| Compound | Space group | Method | Heat of formation [eV per atom] |
|---|---|---|---|
| SrTiO (strontium titanium oxide) | #129 | r2SCAN meta-GGA | -1.81 |